HoPdTl [P-62m] | r2SCAN | wavelength of the dip in R(λ): 450 nm | R at the reflectance dip: 44 %
Li2AuSb [F-43m] | r2SCAN | wavelength of the dip in R(λ): 490 nm | R at the reflectance dip: 41 %
Sc3TlB [Pm-3m] | r2SCAN | wavelength of the dip in R(λ): 450 nm | R at the reflectance dip: 38 %
ScTi2Rh3 [P4/mmm] | r2SCAN | wavelength of the dip in R(λ): 520 nm | R at the reflectance dip: 42 %
YMg2Ge [P4/mmm] | r2SCAN | wavelength of the dip in R(λ): 740 nm | R at the reflectance dip: 50 %
Ca2RhCu [Amm2] | r2SCAN | wavelength of the dip in R(λ): 410 nm | R at the reflectance dip: 44 %
Ca2MgAu2Ga3 [Cm] | r2SCAN | wavelength of the dip in R(λ): 530 nm | R at the reflectance dip: 55 %
ScZrRhIr [F-43m] | r2SCAN | wavelength of the dip in R(λ): 460 nm | R at the reflectance dip: 34 %
Ti2MoSn [Cmcm] | r2SCAN | wavelength of the dip in R(λ): 390 nm | R at the reflectance dip: 52 %
Hf3Ag5 [P4/mmm] | r2SCAN | wavelength of the dip in R(λ): 650 nm | R at the reflectance dip: 63 %
Rh2FeAl [P4/mmm] | r2SCAN | wavelength of the dip in R(λ): 600 nm | R at the reflectance dip: 49 %
TiRh2Au [P4/mmm] | r2SCAN | wavelength of the dip in R(λ): 420 nm | R at the reflectance dip: 66 %
Sc3InCN [P-3m1] | r2SCAN | wavelength of the dip in R(λ): 460 nm | R at the reflectance dip: 33 %
Mg2IrZn2 [C2/c] | r2SCAN | wavelength of the dip in R(λ): 410 nm | R at the reflectance dip: 46 %
Pd2RhSb [P4/mmm] | r2SCAN | wavelength of the dip in R(λ): 560 nm | R at the reflectance dip: 60 %
LaNi2In3 [P6/mmm] | r2SCAN | wavelength of the dip in R(λ): 440 nm | R at the reflectance dip: 41 %
Hf6NiRh5 [Immm] | r2SCAN | wavelength of the dip in R(λ): 470 nm | R at the reflectance dip: 33 %
Zn2Ga [Pnma] | r2SCAN | wavelength of the dip in R(λ): 700 nm | R at the reflectance dip: 67 %
Ba2In3Bi2 [C2/m] | r²SCAN+rVV10 | wavelength of the dip in R(λ): 580 nm | R at the reflectance dip: 47 %
Y4CSe3 [Cmmm] | r2SCAN | wavelength of the dip in R(λ): 410 nm | R at the reflectance dip: 21 %
SrAg2In [P63/mmc] | r2SCAN | wavelength of the dip in R(λ): 570 nm | R at the reflectance dip: 48 %
SrSc(BO3)2 [R-3] | r2SCAN | wavelength of the dip in R(λ): 530 nm | R at the reflectance dip: 2 %
Sc5PS5 [C2/m] | r2SCAN | wavelength of the dip in R(λ): 690 nm | R at the reflectance dip: 8 %
Ti3Pd2Zn [P4mm] | r2SCAN | wavelength of the dip in R(λ): 670 nm | R at the reflectance dip: 54 %
ordered Sr0.5Ca0.5Si2 [P-3m1] | r2SCAN | wavelength of the dip in R(λ): 460 nm | R at the reflectance dip: 38 %
CaHfBi2 [R-3m] | r²SCAN+rVV10 | wavelength of the dip in R(λ): 560 nm | R at the reflectance dip: 33 %
Ca5Zn4Al [P4/mmm] | r2SCAN | wavelength of the dip in R(λ): 650 nm | R at the reflectance dip: 48 %
ordered Ba1.5Sr1.5Ag2 [Amm2] | r2SCAN | wavelength of the dip in R(λ): 480 nm | R at the reflectance dip: 48 %
NdPdAs [P63/mmc] | r2SCAN | wavelength of the dip in R(λ): 420 nm | R at the reflectance dip: 35 %
MgTi2Pd9 [P4/mmm] | r2SCAN | wavelength of the dip in R(λ): 510 nm | R at the reflectance dip: 59 %
PaRu2Au [P4/mmm] | r2SCAN | wavelength of the dip in R(λ): 460 nm | R at the reflectance dip: 45 %
SrCa2LaCu [P4/mmm] | r2SCAN | wavelength of the dip in R(λ): 420 nm | R at the reflectance dip: 43 %